| formula | symmetry | case | theory | remark | result |
|---|---|---|---|---|---|
| amorphous Co50W50 | - | melt-quenched, begun with parallel moments, atoms at rest, two spin channels in parallel | r²SCAN + Kubo-Greenwood on PBEsol geometries | the same calculation in PBEsol missed its lab check on glasses; spin mixing could raise it; this functional tends to overestimate metals' moments; a learned potential made the glass | residual resistivity 139 μΩ cm |
| β-silicon nitride | - | complex formed by a nitrogen vacancy and hydrogen at an interstitial site, on the N site with 3 Si neighbours at a mean 1.73 Å, net spin 0 μB at charge 0 and 1 μB at charge -1, in a metastable form at charge -1 | HISS | one charge is never the lowest (negative U); such values missed their lab check | emission width at 0 K (hole capture at charge -1) 0.57 eV |
| surface reaction Ni(CH<sub>2</sub>CHCH<sub>2</sub>)<sub>2</sub>_ad → Ni(CH<sub>2</sub>CHCH<sub>2</sub>)(CH<sub>2</sub>CHCH)_ad + H_ad on Si-terminated NiSi<sub>2</sub>(111) in the presence of 7.8 coadsorbed Cl per nm² | - | 1.15 nm² cell | harmonic transition-state theory on r²SCAN+rVV10//rev-vdW-DF2 | the same calculation in rev-vdW-DF2 missed its lab check on clean surfaces' barriers; the surface itself rearranges; the layer rearranges into a higher form than its reference, and a lower one may exist; may be too fast, as any rise to the separated fragments isn't counted | log10 of the reaction probability per collision from the gas (300 °C, if the layer doesn't block it) -18.0 |
| product adduct in the gas-phase ligand-exchange reaction of RuHF<sub>4</sub> with SiH<sub>4</sub> to give RuH<sub>2</sub>F<sub>3</sub> and SiH<sub>3</sub>F | - | quartet | PW6B95-D3(BJ)//ωB97X-D3(BJ) (ωB97X-V for some structures) | not checked against measurements | enthalpy at 298 K relative to the separated reactants -30.9 kJ/mol |
| 4H-silicon carbide | P6<sub>3</sub>mc | complex formed by a substitutional magnesium impurity at the silicon site and a substitutional titanium impurity at the silicon site, 4H polytype, charge -2, C1 symmetry, atom: the defect's Mg, with 4 C as neighbours | DFT (r2SCAN) | - | single-atom (Einstein) wavenumber (stiffest axis, with all other atoms held) 411 cm-1; single-atom (Einstein) wavenumber (middle axis, with all other atoms held) 402 cm-1; single-atom (Einstein) wavenumber (softest axis, with all other atoms held) 387 cm-1 |
| the reaction Ti(cyclo[CCHCHCHCH])(Cp)* → Ti(Cp)* + cyclo[CCHCHCHCH]* on Si/Ti-terminated C54-TiSi2(131) (axes a < b < c) | - | - | RPBE//rev-vdW-DF2 | an adsorbate's ring lies on the surface, and has nearly left its metal; the saddle has no imaginary mode on a rigid slab | activation barrier from the adsorbed reactant 0.48 eV |
| otherwise H-covered Ge(001)-2×1 | - | reaction SnH2* → Sn* + H2(g) (elimination from an adsorbed fragment; the group's H leaves with one of its own H atoms) bridging neighbouring atoms of two dimers in one row (Ge and Ge), 2.56 nm² cell | HSE06-D3(BJ)//r²SCAN+rVV10 | not checked against measurements; includes a rearrangement after desorption | desorption energy of the gaseous product -0.30 eV |
| H<sub>3</sub>O⁺-assisted cleavage of the Ge–N bond in GeF<sub>3</sub>-NHGe(OH)<sub>3</sub> (a model cluster for the oxidized germanium nitride surface) by HF in water | - | 3 further explicit waters, etchant at 1 mol/L, its parts already together, associative path | r²SCAN-D4/SMD//B3LYP-D4 | this method missed its lab check; rough, as its top isn't a saddle | Gibbs energy barrier at 25 °C (largest rise from the reactants or any minimum reached first) 47.2 kJ/mol; log10 of the Eyring rate per bond in s⁻¹ (25 °C, 1 mol/L of preassociated etchant) 4.5 |
| Nb at the Ir Σ3 (112)[1-10] symmetric tilt GB (fcc) | - | substituting on the most compressed Ir site, one solute atom per 0.72 nm² | DFT (r2SCAN) | this method missed its lab check | segregation energy from a substitutional site in bulk Ir (negative if bound) 0.17 eV |
| amorphous indium-gallium oxide (3:1 In:Ga) | - | In atom (with a share of the trapped electrons; neighbours O at 2.18, 2.22, 2.24 and 2.26 Å; nearest metal In at 2.94 Å; 1.61 Å from the defect) at an O vacancy (charge 0; the missing O was bonded to 3 In; nearest metals In at 1.6 Å, In at 1.8 Å, In at 2.3 Å, Ga at 3.6 Å and In at 3.8 Å) | LAK ΔSCF on r²SCAN geometries | not checked against measurements; a learned potential made the glass | core-level In 3d binding-energy shift (relative to its element's mean in the defect-free film) -0.20 eV |
| amorphous gallium-zinc oxide (1:5 Ga:Zn) | - | Zn atom (bonded to 4 O; 2.76 Å from the defect) at an O vacancy holding one H (charge -1; as H on metal; the missing O was bonded to 1 Ga and 3 Zn; nearest metals Ga at 1.7 Å, Zn at 1.8 Å, Zn at 2.3 Å, Zn at 2.6 Å and Zn at 3.1 Å) | HSE06 on r²SCAN geometries | such values missed their lab check; a learned potential made the glass; it may ionize in a larger cell; metals trap two of the electrons, and in HSE06 such forms are almost never as stable as charge +1 | quadrupole coupling C_Q of ⁶⁷Zn 16.9 MHz |
| aqueous Zr-O scission with the HF/H<sub>3</sub>O⁺ pair as the etchant (Zr(OH)F<sub>2</sub>-OZr(OH)<sub>3</sub> cluster for ZrO<sub>2</sub>) | - | 3 further explicit waters, etchant at 1 mol/L, its parts already together, a path on which the metal first binds the new group | ωB97M-V/SMD//B3LYP-D4 | this method missed its lab check; includes the metal's uptake of water; the metal may hold too few waters; forms with a further bridge, which can be much lower, were left out | Gibbs energy of the product complex relative to the separated reactants (25 °C) -167.8 kJ/mol |
| MoP (molybdenum phosphide) | P-6m2 | vacancy-mediated migration of tin, on P's site, paired with a vacancy of P | DFT (r2SCAN) | this method missed its lab check | activation energy of diffusion at a fixed vacancy concentration 2.08 eV |
| gas-phase dissociative electron attachment e⁻ + ScH(tBu)2 → Sc(tBu)2⁻ + H | - | - | r²SCAN-D4//ωB97X-D3(BJ) | not checked against measurements | thermochemical threshold energy at 0 K 2.48 eV |
| wurtzite zinc(II) oxide | - | substitutional potassium impurity at the zinc site, charge 0, spin 1/2, about Cs symmetry, nucleus: Zn with 4 O at 1.96 to 1.99 Å, 3.34 Å from the atom with the most spin, mean of 2 alike | r²SCAN on HSE06 geometries | - | net spin on the atom (in its Voronoi cell) 0.001 electrons |
| SiH<sub>3</sub>CH<sub>3</sub> adsorption on the Ru/Si-terminated CsCl-type RuSi(110) surface bearing 13.4 O per nm² | - | 0.97 nm² cell | rev-vdW-DF2 | the surface itself rearranges; the layer rearranges into a lower form than its reference; it may split as it lands; may include a further rebuilding of the surface | net Bader charge on the adsorbate 0.01 e; work function change on adsorption 0.04 eV; highest harmonic wavenumber of the adsorbate 3030 cm-1 |
| diamond cubic silicon | - | complex formed by substitutional zinc and nickel at an interstitial site, charge -1, spin 1/2, about Cs symmetry, nucleus: Zn with 4 Si at 2.31 to 2.52 Å and 1 Ni at 2.38 Å, part of the defect, 2.38 Å from the atom with the most spin | PBEsol on HSE06 geometries | - | quadrupole coupling eQVzz/h of ⁶⁷Zn 32.8 MHz; net spin on the atom (in its Voronoi cell) 0.080 electrons |
| amorphous 10:1:1 indium-gallium-zinc oxide | - | O atom (of a hydroxyl; neighbours In at 2.16 Å (which has 5 O), In at 2.29 Å (6 O), In at 2.46 Å (6 O); H at 0.972 Å; 0.97 Å from the defect) at interstitial H (charge +1; as a hydroxyl; nearest metals In at 2.7 Å, In at 2.7 Å, In at 2.7 Å, In at 3.2 Å and In at 3.2 Å) | DFT (r2SCAN) | such values missed their lab check; a learned potential made the glass; the structure isn't a minimum in HSE06 | quadrupole coupling C_Q of ¹⁷O -6.44 MHz; field-gradient asymmetry η 0.11 |
| homogeneous gas-phase protolytic reaction between Ga(C<sub>2</sub>H<sub>5</sub>)<sub>2</sub>I and HI producing Ga(C<sub>2</sub>H<sub>5</sub>)I<sub>2</sub> and C<sub>2</sub>H<sub>6</sub> | - | - | ωB97M-V//ωB97X-D3(BJ) | this method missed its lab check on activation energies | activation enthalpy at 298 K (from separated reactants, singlet path) 34.2 kJ/mol |
| amorphous gallium-zinc oxide (2:1 Ga:Zn) | - | Ga atom (bonded to 4 O at 1.86 to 1.98 Å), defect-free, quenched sample 4 | r²SCAN with semicore states | such values missed their lab check; a learned potential made the glass; the sign means little, as η is near 1 | quadrupole coupling C_Q of ⁷¹Ga -21.4 MHz |
| gaseous RhCp(CO)(NCMe) | - | name: (acetonitrile)(carbonyl)(cyclopentadienyl)rhodium | binary-encounter-Bethe (BEB) theory on G0W0 levels//ωB97X-D3(BJ) | not checked against measurements | total electron-impact ionization cross section at 50 eV 29.1 Å²; total electron-impact ionization cross section at 70 eV 30.6 Å²; total electron-impact ionization cross section at 100 eV 29.9 Å²; total electron-impact ionization cross section at 200 eV 23.9 Å²; total electron-impact ionization cross section at 500 eV 14.2 Å²; total electron-impact ionization cross section at 1000 eV 8.63 Å² |
| AlN(10-10) with all Al on-top sites singly occupied by NH<sub>2</sub> and all N on-top sites by H | - | band of the antisymmetric N-H stretch of weakly hydrogen-bonded NH2 bonded to Al (2 modes per cell) at the reacting site after the step N-H* + N-Hf(NH2)3* → (N)2Hf(NH2)2* + NH3 (earlier: HfCl4 binds at N-H and loses Cl as HCl, then NH3 replaces the grafted group's Cl with NH2, releasing HCl (three times)), 0.9 nm² cell | rev-vdW-DF2 | not checked against measurements; the product may have lower forms | infrared intensity (per cell, field normal to the surface) 0.0 km/mol |
| Si0.5Ge0.5(100), with OH on each dimer's Si and H on its Ge, on alternate sides of the row | - | etch step (*GeH)(*Si)2Si(OH) + HF(g) → (*Si)2SiF(OH) + *GeH2 (HF breaking the Si-Ge dimer bond), at a site where one Si atom starts bonded to O at 1.66, Si at 2.35, Si at 2.37, Ge at 2.47 Å, 1.22 nm² cell | transition-state theory on ωB97M-V//r²SCAN+rVV10 | r2SCAN+rVV10 missed its lab check on barriers; one random arrangement of the alloy | log10 of the rate of crossing the barrier in s⁻¹ (from the gas at 1 Torr, per free site, 250 °C) -7.0; log10 of the rate of crossing the barrier in s⁻¹ (from the gas at 1 Torr, per free site, 600 °C) -2.9; log10 of the rate constant of crossing the barrier in s⁻¹ (from the adsorbed state, 25 °C) -14.9; log10 of the rate constant of crossing the barrier in s⁻¹ (from the adsorbed state, 250 °C) -3.0; log10 of the rate constant of crossing the barrier in s⁻¹ (from the adsorbed state, 600 °C) 3.4 |
| CaTiO<sub>3</sub> perovskite with 2 Nd on Ca sites and 1 calcium vacancy per 8 f.u. | - | lowest arrangement found, stress-free, space group Pmm2, pseudocubic axes a ≤ b ≤ c | r²SCAN+rVV10 | not checked against measurements; the perovskite cell's tilts and polarity may come from its cation order; the cell is polar, so this may be a frozen ferroelectric's response; includes local shifts around the defects | ionic polarization from formal charges 26.0 μC/cm² |